Q: What does r2SCAN give for Ti6Sn2O [I4/mmm, tetragonal]?
A: The mean atomic volume is 16.2 Å³ per atom.

Q: What does r2SCAN+U give for CrPa(AsO4)2 [Cm, monoclinic]?
A: The mean atomic volume is 13.2 Å³ per atom.

Task: estimate the r2SCAN result for Y3AgCd3Ga2 [P-62m, hexagonal].
Answer: calculated band-gap energy 0.00 eV

Q: What does r2SCAN give for BiSnO2F [P21/m, monoclinic]?
A: The mean atomic volume is 17.0 Å³ per atom.